formula, symmetry, functional, result
Hf2ZrSnS8, No. 1, rev-vdW-DF2, energy per atom referenced to the P2 atomic arrangement -0.469 meV per atom
vanadium(III) oxyfluoride, No. 92, PBEsol+SOC, DOS within ~0.4 eV of EF 0.677 states/eV per atom; highest spin magnetic moment among all atomic sites 1.929 μB; maximum absolute site-resolved orbital moment m_orb 0.041 μB